DFT results

Calculations on Ba4H4AtCl3 (space group I4mm, #107) with WC (remark: doubtful: it includes the strain energy of another functional's geometry) yield an energy relative to the composition-weighted average of BaHAt and BaHCl in their P4/nmm forms of 43.17 meV per atom.